Simulation summary

[r2SCAN meta-GGA] Ca3Pt7Au2 (R-3m): ħω_p = 3.21 eV, RMS Fermi velocity = 3.47 ×10⁵ m/s, ρ·λ = 18.7 ×10⁻¹⁶ Ω m², minimum plasma frequency = 2.74 eV, largest principal plasma frequency = 3.43 eV, figure of merit ρλ along the optimal transport axis = 17.4 ×10⁻¹⁶ Ω m²
[r2SCAN meta-GGA] Ni14IrGa (Amm2, orthorhombic): ħω_p = 4.03 eV, RMS Fermi velocity = 2.45 ×10⁵ m/s, ρ·λ = 9.63 ×10⁻¹⁶ Ω m², minimum plasma frequency = 3.66 eV, largest principal plasma frequency = 4.50 eV, figure of merit ρλ along the optimal transport axis = 8.60 ×10⁻¹⁶ Ω m²
[r2SCAN meta-GGA] Eu (Cmme): ħω_p = 1.59 eV, RMS Fermi velocity = 2.70 ×10⁵ m/s, ρ·λ = 55.6 ×10⁻¹⁶ Ω m², minimum plasma frequency = 0.94 eV, largest principal plasma frequency = 1.90 eV, figure of merit ρλ along the optimal transport axis = 39.4 ×10⁻¹⁶ Ω m²
[r2SCAN+rVV10] Y8AuAs3Te4 (R-3m, rhombohedral): ħω_p = 2.09 eV, RMS Fermi velocity = 3.13 ×10⁵ m/s, ρ·λ = 41.8 ×10⁻¹⁶ Ω m², minimum plasma frequency = 2.08 eV, largest principal plasma frequency = 2.10 eV, figure of merit ρλ along the optimal transport axis = 40.7 ×10⁻¹⁶ Ω m²